Crystal	Space group	System	Theory	Remark	Result
LiNbO3-type ZnGeO3	R3c	Rh substituting for Zn, 1 in 8	N12	doubtful: it includes the strain energy of another functional's geometry	energy of substitution 3.58 eV
C4NbTa2V	I-4m2	neutral vanadium-on-Ta antisite (site 1 of 2), periodic cell with 32 atoms	v2-sregTM	-	D(E) averaged from about 0.4 eV below to about 0.4 eV above EF 0.426 states/eV per atom